Calculated properties

According to r²SCAN+rVV10, a-Hf₀.₂₈La₀.₂₇Si₀.₂₅Zr₀.₂O₁.₈₆ (remark: a learned potential made the glass) has a mass density of 6.077 g/cm^3, a Young's modulus E of 95.1 GPa, an average coordination number of the cations of 5.97, a bond length (mean) of 2.165 Å and a formation energy of -3.56 eV per atom.
According to r2SCAN, Fe₀.₆₂B₀.₂Zr₀.₁₈ metallic glass (remark: a learned potential made the glass) has a mass density of 7.085 g/cm^3, a bond length (mean) of 2.588 Å and a formation energy of -0.0339 eV per atom.